reaction of Zn(OH)(H2O)2-OIn(OH)2(H2O) with H2C2O4 in water breaking the Zn-O bond (cluster model of an In, Ga, Zn or Sn oxide such as IGZO or ITO), 3 extra explicit H2O, [etchant] = 1 M, incoming ligand coordinates to the metal first | ωB97M-V/SMD//B3LYP-D4 (remark: this method missed its lab check; includes the metal's uptake of water; the metal may hold too few waters; forms with a further bridge, which can be much lower, were left out) | Gibbs free energy of the product complex relative to the separated reactants at 25 °C -97.3 kJ/mol